Crystal	Symmetry	Case	Method	Remark	Result
SrTiSb	I4/mmm, no. 139	-0.5% biaxial strain parallel to (110)	GGA-PBEsol	-	D(E) averaged from about 0.2 eV below to about 0.2 eV above E_F 1.079 states/eV per atom; energy relative to the unstrained structure 0.458 meV per atom; mean in-plane normal stress in the tension-positive convention -0.531 GPa
RhCu2Al4	I4/mmm, no. 139	-	r²SCAN	-	D(E) averaged from about 0.2 eV below to about 0.2 eV above E_F 0.299 states/eV per atom
Ir3ZnGa2	P4/mmm, no. 123	-	LDA	-	D(E) averaged from about 0.2 eV below to about 0.2 eV above E_F 0.183 states/eV per atom
RuZn6	Fm-3m, no. 225	-	HSE06	-	D(E) averaged from about 0.2 eV below to about 0.2 eV above E_F 0.327 states/eV per atom
Sc4Zn3Ga	R-3m, no. 166	-	revTPSS	-	D(E) averaged from about 0.2 eV below to about 0.2 eV above E_F 0.807 states/eV per atom
Cu3PSe4	P-43m, no. 215	-	rSCAN	-	D(E) averaged from about 0.2 eV below to about 0.2 eV above E_F 0.333 states/eV per atom
Nb2W2C3	Imm2, no. 44	-	LDA	-	D(E) averaged from about 0.2 eV below to about 0.2 eV above E_F 0.447 states/eV per atom
SrTl2Sb2	R-3m, no. 166	-	OFR2	-	D(E) averaged from about 0.2 eV below to about 0.2 eV above E_F 0.145 states/eV per atom
V3Cr	Fm-3m, no. 225	-	r2SCAN+SOC	-	D(E) averaged from about 0.2 eV below to about 0.2 eV above E_F 1.405 states/eV per atom
YMnIr2Al	I-4m2, no. 119	-	HSE06	not the ground state	D(E) averaged from about 0.2 eV below to about 0.2 eV above E_F 0.405 states/eV per atom; spin polarisation in the vicinity of the Fermi level -11.49 %; maximum spin magnetic moment on a single atom 4.076 Bohr magnetons
Sc2SeS	R-3m, no. 166	-	SCAN+rVV10	-	D(E) averaged from about 0.2 eV below to about 0.2 eV above E_F 0.483 states/eV per atom; ⟨v_F⟩ 4.163 10⁵ m/s
ThSiSe	I4/mmm	+4.5% shear strain between [110] and [001]	GGA-PBEsol	-	D(E) averaged from about 0.2 eV below to about 0.2 eV above E_F 0.169 states/eV per atom; energy relative to the unstrained structure 8.729 meV per atom; shear stress component 2.728 GPa
BaLaRuO4	I4mm	-	r²SCAN	-	D(E) averaged from about 0.2 eV below to about 0.2 eV above E_F 0.276 states/eV per atom; spin polarisation in the vicinity of the Fermi level -91.37 %; maximum spin magnetic moment on a single atom 0.659 Bohr magnetons
TiRu5Si4	P4/mmm, no. 123	-	r2SCAN+rVV10	-	D(E) averaged from about 0.2 eV below to about 0.2 eV above E_F 0.221 states/eV per atom
BeAg2SnTe4	I-42m, no. 121	+0.75% [100]/[001] shear strain	MS-B86bl	-	D(E) averaged from about 0.2 eV below to about 0.2 eV above E_F 0.143 states/eV per atom
SrCaCd2Sn2	P3m1, no. 156	lattice parameters set to SrCaZn2Sn2 values	LDA	-	D(E) averaged from about 0.2 eV below to about 0.2 eV above E_F 0.092 states/eV per atom
YZrCu2Sn2	P-6m2, no. 187	-	r²SCAN	-	D(E) averaged from about 0.2 eV below to about 0.2 eV above E_F 0.340 states/eV per atom
AgNi2VS4	P-42m, no. 111	uniaxial [110] strain of +2.4%	GGA-PBEsol	-	D(E) averaged from about 0.2 eV below to about 0.2 eV above E_F 0.815 states/eV per atom; spin polarisation in the vicinity of the Fermi level -37.35 %; maximum spin magnetic moment on a single atom 0.469 Bohr magnetons; energy relative to the unstrained structure 1.361 meV per atom; applied uniaxial stress (σ > 0 for tension) 0.932 GPa
WHfNbO6	P312, no. 149	-	GGA-PBEsol	-	D(E) averaged from about 0.2 eV below to about 0.2 eV above E_F 0.787 states/eV per atom
YRh2NiB	P4/mmm, no. 123	-	LAK	-	D(E) averaged from about 0.2 eV below to about 0.2 eV above E_F 0.061 states/eV per atom
SrZn2GaSi	I4mm, no. 107	uniaxial ε_[100] = +2.4%, ε_⊥ = 0	optB86b-vdW	-	D(E) averaged from about 0.2 eV below to about 0.2 eV above E_F 0.263 states/eV per atom
AlBAsSb	Pmm2, no. 25	uniaxial [001] strain of +4.5%	PBEsol+SOC	-	D(E) averaged from about 0.2 eV below to about 0.2 eV above E_F 0.131 states/eV per atom
TiAs	P63/mmc, no. 194	pressure: 5 GPa	HSE03	-	D(E) averaged from about 0.2 eV below to about 0.2 eV above E_F 0.328 states/eV per atom
SrVO2	R-3m, no. 166	lattice parameters set to CaVO2 values	r²SCAN	-	D(E) averaged from about 0.2 eV below to about 0.2 eV above E_F 0.761 states/eV per atom; ⟨v_F⟩ 0.560 10⁵ m/s; spin polarisation in the vicinity of the Fermi level 92.34 %; maximum spin magnetic moment on a single atom 2.261 Bohr magnetons
Ta2NbB6	P6/mmm	-	LDA (VWN)	-	D(E) averaged from about 0.2 eV below to about 0.2 eV above E_F 0.322 states/eV per atom
Pt2CuGa	P4/mmm, no. 123	-	HISS	-	D(E) averaged from about 0.2 eV below to about 0.2 eV above E_F 0.174 states/eV per atom; ⟨v_F⟩ 8.208 10⁵ m/s
NiPdZn2As2	P-4m2	-0.75% uniaxial strain along [100]	HSE06	-	D(E) averaged from about 0.2 eV below to about 0.2 eV above E_F 0.217 states/eV per atom; energy relative to the unstrained structure 0.230 meV per atom; applied uniaxial stress (σ > 0 for tension) -0.558 GPa
Ti3MoGe2	P-3m1	-	GGA-PBEsol	-	D(E) averaged from about 0.2 eV below to about 0.2 eV above E_F 0.735 states/eV per atom; G_H 44.10 GPa; Hill Young's modulus E_H 121.6 GPa; C11 234.3 GPa; C12 176.4 GPa; C13 86.51 GPa
YWO4	Cmmm, no. 65	-3% biaxial strain parallel to (001)	r²SCAN	-	D(E) averaged from about 0.2 eV below to about 0.2 eV above E_F 0.401 states/eV per atom; energy relative to the unstrained structure 21.72 meV per atom; mean in-plane normal stress in the tension-positive convention -9.588 GPa
YZn2Al2	I4/mmm	-	LDA	-	D(E) averaged from about 0.2 eV below to about 0.2 eV above E_F 0.269 states/eV per atom
Mo3W	Pm-3n, no. 223	-	LDA	-	D(E) averaged from about 0.2 eV below to about 0.2 eV above E_F 0.586 states/eV per atom
MgCu2S2Se	I-4m2, no. 119	-	WC	-	D(E) averaged from about 0.2 eV below to about 0.2 eV above E_F 0.615 states/eV per atom